UCaK4Si4O14 in P-4n2, tetragonal
functional: r2SCAN+SOC
bandgap (r2SCAN, SOC included): 2.28 eV